DFT results

According to MACE-MPA-0+D3(BJ) (machine-learned potential), trigonal tin hafnium titanium oxide (SnHfTi2O8) in No. 156 has a highest Gamma-point phonon wavenumber of the calculated cell of 946.1 cm-1. As measured, ZnO (F-43m) has a band gap of 3.27 eV (zinc blende). According to PBE0@PBE, cubic zinc oxide (ZnO) in No. 216 has a computed minimum direct band gap of 3.056 eV. At the r2SCAN+SOC level, monoclinic Ga2InN6Sc2Y in No. 8 (remark: doubtful: it includes the strain energy of another functional's geometry) shows a heat of formation of -1.01 eV atom⁻¹. At the PBEsol level, the (100) surface of In2Al2S5O in C2 (13.6 Å film) shows a computed bandgap of 0.94 eV. At the r2SCAN level, the neutral Cu interstitial in monoclinic GeN2OSi in No. 8 (30-atom cell, μi = μi(pure element)) (remark: doubtful: it includes the strain energy of another functional's geometry) shows a formation enthalpy of 3.15 eV. At the PBEsol level, trigonal tin carbide (SnC) in No. 156 shows a computed bandgap of 0.00 eV. According to RPBE, the (11-20) surface plane of trigonal lead tin selenide (Pb2SnSe3) in No. 164 (8.5-Å-thick slab) has a VBM depth below vacuum of 4.30 eV. At the PBE level, monoclinic ordered Hf0.5Zr1.5SiN4 in No. 6 shows an avg. distance from Zr to its 4 NNs of 2.072 Å.